When an In atom (bonded to 5 O; 2.75 Å from the defect) at an O vacancy holding one H (charge +1; as H on metal; the missing O was bonded to 3 In and 1 Ga; nearest metals Ga at 1.8 Å, In at 2.2 Å, In at 2.5 Å, In at 2.8 Å and In at 3.6 Å) in amorphous In-Ga-Zn oxide (In:Ga:Zn = 10:1:1) is calculated with DFT-r2SCAN (remark: such values missed their lab check, which had only other elements; a learned potential made the glass; the structure isn't a minimum in HSE06), the quadrupole coupling constant C_Q of ¹¹⁵In is -188 MHz and the quadrupolar asymmetry parameter ηQ is 0.69.